Simulation summary

Formula; Symmetry; Functional; Remark; Magnetic moment [μB per atom]
Be4Ga4SbAs3Te4; #17; r2SCAN+rVV10; -; 0.00
TbNi3GaB; P6/mmm; r²SCAN; 4f moments left out; 0.00